Crystal & Symmetry & Case & Method & Remark & Result \\
\hline
BN & F-43m & Sb_B, defect charge +2, concentration 1e20 cm⁻³, carrier-phonon scattering not included & PBEsol (partly with r²SCAN force constants) + T-matrix and Boltzmann transport & the same calculation in r2SCAN missed its lab check on dopants that give free carriers; the defect's scattering is probably a little low; from a small supercell, whose images affect the defect strongly & avg. phonon-defect relaxation rate 1/τ_def (f = 3 THz) 4.3 ns⁻¹; avg. phonon-defect relaxation rate 1/τ_def (f = 4 THz) 34 ns⁻¹; avg. phonon-defect relaxation rate 1/τ_def (f = 6 THz) 650 ns⁻¹; avg. phonon-defect relaxation rate 1/τ_def (f = 8 THz) 97 ns⁻¹; avg. phonon-defect relaxation rate 1/τ_def (f = 12 THz) 74 ns⁻¹; avg. phonon-defect relaxation rate 1/τ_def (f = 16 THz) 100 ns⁻¹ \\
isolated neutral Sb–Hf diatomic system & - & lowest of the calculated electronic states & scalar-relativistic r²SCAN & - & E(HOMO) at a distance of 1.5 Å -4.42 eV; E(HOMO) at a distance of 1.6 Å -4.34 eV; E(HOMO) at a distance of 1.8 Å -4.38 eV; E(HOMO) at a distance of 2 Å -4.56 eV; E(HOMO) at a distance of 2.2 Å -4.66 eV; E(HOMO) at a distance of 2.4 Å -4.75 eV \\